First-principles data

inward migration of P at the PtSi(011) surface with Si termination, b < a < c, P coverage 1.3 nm⁻², from the lowest-energy adsorption site to the lowest-energy site at depth ≤ 2.37 Å by r2SCAN+rVV10 on rescaled rev-vdW-DF2 geometries (remark: not checked against measurements; the saddle leads to a state with a displaced host atom) → overall energy barrier without zero-point correction 3.13 eV